1. amorphous InGaZnO4 of low density (4.75 g/cm³), O atom (bonded to 1 In and 2 Ga at 1.81 to 2.08 Å), defect-free, quenched sample 4: r2SCAN with semicore states (remark: such values missed their lab check; a learned potential made the glass) electric quadrupole coupling constant C_Q of the O-17 nucleus 4.04 MHz